Computed values

Compound  Symmetry  Method  Result
RuCoSi₄  R3̄m, no. 166  DFT-PBE  density of states within about 0.2 eV of the Fermi level 0.355 states/eV per atom
LaBiFe₂O₆  P4/mmm, no. 123  DFT-PBE  density of states within about 0.2 eV of the Fermi level 0.495 states/eV per atom; spin polarisation near the Fermi level -62.62 %; largest spin moment on one atom 2.669 μB